{"formula": "cubic cobalt gold selenide (Co2AuSe4)", "sg": "No. 227", "xc": "r2SCAN+rVV10", "shear modulus of elasticity [GPa]": 29, "elastic modulus (E) [GPa]": 80}
{"formula": "hexagonal YGa3 intermetallic", "sg": "No. 194", "xc": "r2SCAN", "shear modulus of elasticity [GPa]": 46, "elastic modulus (E) [GPa]": 116}